Simulation summary

formula & case & method & remark & result \\
\hline
reaction of [Fe(H$_{2}$O)$_{6}$]³⁺ with HS⁻ in water to give [Fe(HS)(H$_{2}$O)$_{5}$]²⁺ and H$_{2}$O & ligand, in any protonation state: sulfide & r2SCAN-D4/SMD//B3LYP-D4 with 12 explicit outer waters & the same calculation in ωB97M-V/SMD missed its lab check; the method's mean absolute error on like measurements is 1.9 log units & log10 of the association constant at 25 °C 7.2 \\
reaction of [Fe(H$_{2}$O)$_{6}$]³⁺ with C$_{3}$H$_{3}$N$_{2}$⁻ in water to give [Fe(C$_{3}$H$_{4}$N$_{2}$)(OH)(H$_{2}$O)$_{4}$]²⁺ and H$_{2}$O & ligand, in any protonation state: pyrazole & ωB97M-V/SMD//B3LYP-D4 with no outer waters & this method missed its lab check; the method's mean absolute error on like measurements is 8.1 log units & log10 of the association constant at 25 °C 29.4; standard free energy of reaction (ΔG°_r, 25 °C) -167.8 kJ mol⁻¹ \\
aqueous complex formation ([Pb(H$_{2}$O)$_{6}$]^2+ + HO$_{2}$^- = [Pb(HO$_{2}$)(H$_{2}$O)$_{4}$]^+ + 2 H$_{2}$O) & ligand, in any protonation state: peroxide & r2SCAN-D4/SMD//B3LYP-D4 with no outer waters & the same calculation in ωB97M-V/SMD missed its lab check; the method's mean absolute error on like measurements is 8.8 log units & log10 of the association constant at 25 °C 13.3 \\
ligand exchange reaction [VOCl(H$_{2}$O)$_{4}$]⁺ + Cl⁻ → [VOCl$_{2}$(H$_{2}$O)$_{3}$] + H$_{2}$O in water & - & r2SCAN-D4/SMD//B3LYP-D4 with 12 explicit outer waters & the same calculation in ωB97M-V/SMD missed its lab check; the method's mean absolute error on like measurements is 1.9 log units & log10 of the association constant at 25 °C -2.4 \\
the aqueous equilibrium [Ru(H2O)6]³⁺ + C2H3N3 ⇌ [Ru(C2H3N3)(H2O)5]³⁺ + H2O & ligand, in any protonation state: 1,2,4-triazole & ωB97M-V/SMD//B3LYP-D4 with no outer waters & this method missed its lab check; the method's mean absolute error on like measurements is 8.1 log units & log10 of the association constant at 25 °C 8.9; standard free energy of reaction (ΔG°_r, 25 °C) -50.7 kJ mol⁻¹ \\
reaction of [In(H$_{2}$O)$_{6}$]³⁺ with C$_{4}$H$_{4}$NO$_{2}$⁻ in water to give [In(C$_{4}$H$_{4}$NO$_{2}$)(H$_{2}$O)$_{5}$]²⁺ and H$_{2}$O & ligand, in any protonation state: succinimidate & r2SCAN-D4/SMD//B3LYP-D4 with 12 explicit outer waters & the same calculation in ωB97M-V/SMD missed its lab check; the method's mean absolute error on like measurements is 1.9 log units; a structure keeps a stray imaginary mode & log10 of the association constant at 25 °C 9.6 \\
the aqueous equilibrium [Cu(H2O)4]⁺ + C5H5N ⇌ [Cu(C5H5N)(H2O)2]⁺ + 2 H2O & ligand, in any protonation state: pyridine & r2SCAN-D4/SMD//B3LYP-D4 with 12 explicit outer waters & the same calculation in ωB97M-V/SMD missed its lab check; the method's mean absolute error on like measurements is 1.9 log units & log10 of the association constant at 25 °C 6.6 \\
reaction of [Au(H$_{2}$O)$_{4}$]³⁺ with C$_{3}$H$_{3}$N$_{2}$⁻ in water to give [Au(C$_{3}$H$_{4}$N$_{2}$)(OH)(H$_{2}$O)$_{2}$]²⁺ and H$_{2}$O & ligand, in any protonation state: imidazole & LC-ωPBE-D3(BJ)/SMD//B3LYP-D4 with no outer waters & the same calculation in ωB97M-V/SMD missed its lab check; the method's mean absolute error on like measurements is 8.8 log units & log10 of the association constant at 25 °C 57.1 \\
aqueous-phase conversion of [Fe(H$_{2}$O)$_{6}$]³⁺ to [Fe(C$_{4}$H$_{5}$NO$_{4}$)(H$_{2}$O)$_{3}$]⁺ by uptake of C$_{4}$H$_{5}$NO$_{4}$²⁻ and loss of 3 H$_{2}$O & ligand, in any protonation state: iminodiacetate & ωB97M-V/SMD//B3LYP-D4 with 12 explicit outer waters & this method missed its lab check; the method's mean absolute error on like measurements is 1.8 log units; a structure keeps a stray imaginary mode & log10 of the association constant at 25 °C 17.1; standard free energy of reaction (ΔG°_r, 25 °C) -97.6 kJ mol⁻¹ \\
aqueous equilibrium [Sn(H2O)5]²⁺ + C2H4O7P2⁴⁻ ⇌ [Sn(C2H4O7P2)(H2O)2]²⁻ + 3 H2O & ligand, in any protonation state: 1-hydroxyethane-1,1-diphosphonate & r2SCAN-D4/SMD//B3LYP-D4 with no outer waters & the same calculation in ωB97M-V/SMD missed its lab check; the method's mean absolute error on like measurements is 8.8 log units & log10 of the association constant at 25 °C 41.8 \\
the aqueous equilibrium [Fe(NH3)2(H2O)4]²⁺ + NH3 ⇌ [Fe(NH3)3(H2O)3]²⁺ + H2O & - & ωB97M-V/SMD//B3LYP-D4 with 12 explicit outer waters & this method missed its lab check; the method's mean absolute error on like measurements is 1.8 log units & log10 of the association constant at 25 °C 3.3; standard free energy of reaction (ΔG°_r, 25 °C) -18.8 kJ mol⁻¹ \\
the aqueous equilibrium [Co(H2O)6]²⁺ + CN⁻ ⇌ [Co(CN)(H2O)5]⁺ + H2O & ligand, in any protonation state: cyanide & PBE0-D3(BJ)/SMD//B3LYP-D4 with no outer waters & the same calculation in ωB97M-V/SMD missed its lab check; the method's mean absolute error on like measurements is 8.8 log units & log10 of the association constant at 25 °C 11.6 \\
reaction of [Cr(H$_{2}$O)$_{6}$]³⁺ with C$_{3}$H$_{3}$N$_{2}$⁻ in water to give [Cr(C$_{3}$H$_{4}$N$_{2}$)(OH)(H$_{2}$O)$_{4}$]²⁺ and H$_{2}$O & ligand, in any protonation state: imidazole & LC-ωPBE-D3(BJ)/SMD//B3LYP-D4 with no outer waters & the same calculation in ωB97M-V/SMD missed its lab check; the method's mean absolute error on like measurements is 8.8 log units & log10 of the association constant at 25 °C 30.3 \\
the aqueous equilibrium [Zn(H2O)6]²⁺ + C3H6NO3⁻ ⇌ [Zn(C3H6NO3)(H2O)4]⁺ + 2 H2O & ligand, in any protonation state: L-serinate & r2SCAN-D4/SMD//B3LYP-D4 with no outer waters & the same calculation in ωB97M-V/SMD missed its lab check; the method's mean absolute error on like measurements is 8.8 log units & log10 of the association constant at 25 °C 12.1 \\
aqueous complex formation ([Cu(H$_{2}$O)$_{6}$]^2+ + C$_{6}$H$_{4}$N$_{3}$^- = [Cu(C$_{6}$H$_{4}$N$_{3}$)(H$_{2}$O)$_{4}$]^+ + 2 H$_{2}$O) & ligand, in any protonation state: benzotriazole & PBE0-D3(BJ)/SMD//B3LYP-D4 with no outer waters & the same calculation in ωB97M-V/SMD missed its lab check; the method's mean absolute error on like measurements is 8.8 log units & log10 of the association constant at 25 °C 13.3 \\
the aqueous equilibrium [Y(H2O)8]³⁺ + H2PO4⁻ ⇌ [Y(H2PO4)(H2O)7]²⁺ + H2O & ligand, in any protonation state: phosphate & PBE0-D3(BJ)/SMD//B3LYP-D4 with no outer waters & the same calculation in ωB97M-V/SMD missed its lab check; the method's mean absolute error on like measurements is 8.8 log units & log10 of the association constant at 25 °C 6.2 \\
the aqueous equilibrium [Y(H2O)8]³⁺ + Cl⁻ ⇌ [YCl(H2O)7]²⁺ + H2O & - & ωB97M-V/SMD//B3LYP-D4 with 12 explicit outer waters plus a DLPNO-CCSD(T) correction found without them & the same calculation in ωB97M-V/SMD missed its lab check; the method's mean absolute error on like measurements is 2.3 log units; a species may have a lower form & log10 of the association constant at 25 °C 0.5 \\
the aqueous equilibrium [In(H2O)6]³⁺ + C3H3N2⁻ ⇌ [In(C3H4N2)(OH)(H2O)4]²⁺ + H2O & ligand, in any protonation state: imidazole & LC-ωPBE-D3(BJ)/SMD//B3LYP-D4 with no outer waters & the same calculation in ωB97M-V/SMD missed its lab check; the method's mean absolute error on like measurements is 8.8 log units & log10 of the association constant at 25 °C 26.2 \\
reaction [Pd(NH$_{2}$OH)(H$_{2}$O)$_{3}$]²⁺ + NH$_{2}$OH ⇌ [Pd(NH$_{2}$OH)$_{2}$(H$_{2}$O)$_{2}$]²⁺ + H$_{2}$O in aqueous solution & ligand, in any protonation state: hydroxylamine & PBE0-D3(BJ)/SMD//B3LYP-D4 with no outer waters & the same calculation in ωB97M-V/SMD missed its lab check; the method's mean absolute error on like measurements is 8.8 log units & log10 of the association constant at 25 °C 10.6 \\
reaction of [Fe(H$_{2}$O)$_{6}$]³⁺ with C$_{2}$F$_{3}$O$_{2}$⁻ in water to give [Fe(C$_{2}$F$_{3}$O$_{2}$)(H$_{2}$O)$_{5}$]²⁺ and H$_{2}$O & ligand, in any protonation state: trifluoroacetate & r2SCAN-D4/SMD//B3LYP-D4 with no outer waters & the same calculation in ωB97M-V/SMD missed its lab check; the method's mean absolute error on like measurements is 8.8 log units & log10 of the association constant at 25 °C 8.5 \\
[Y(H$_{2}$O)$_{8}$]³⁺(aq) + C$_{2}$O$_{4}$²⁻(aq) ⇌ [Y(C$_{2}$O$_{4}$)(H$_{2}$O)$_{7}$]⁺(aq) + H$_{2}$O & ligand, in any protonation state: oxalate & ωB97M-V/C-PCM//B3LYP-D4 with no outer waters & the same calculation in ωB97M-V/SMD missed its lab check & log10 of the association constant at 25 °C 23.2 \\
the aqueous equilibrium [Au(NH3)(H2O)]⁺ + NH3 ⇌ [Au(NH3)2]⁺ + H2O & - & PBE0-D3(BJ)/SMD//B3LYP-D4 with no outer waters & the same calculation in ωB97M-V/SMD missed its lab check; the method's mean absolute error on like measurements is 8.8 log units & log10 of the association constant at 25 °C 13.7 \\
aqueous complex formation ([Fe(C$_{2}$H$_{5}$NO$_{2}$)(OH)(H$_{2}$O)$_{4}$]^2+ + C$_{2}$H$_{4}$NO$_{2}$^- = [Fe(C$_{2}$H$_{4}$NO$_{2}$)$_{2}$(H$_{2}$O)$_{2}$]^+ + 3 H$_{2}$O) & ligand, in any protonation state: glycinate & PBE0-D3(BJ)/SMD//B3LYP-D4 with no outer waters & the same calculation in ωB97M-V/SMD missed its lab check; the method's mean absolute error on like measurements is 8.8 log units & log10 of the association constant at 25 °C 17.3 \\
the aqueous equilibrium [Ru(H2O)6]³⁺ + H2PO4⁻ ⇌ [Ru(H2PO4)(H2O)5]²⁺ + H2O & ligand, in any protonation state: phosphate & PBE0-D3(BJ)/SMD//B3LYP-D4 with no outer waters & the same calculation in ωB97M-V/SMD missed its lab check; the method's mean absolute error on like measurements is 8.8 log units & log10 of the association constant at 25 °C 12.3 \\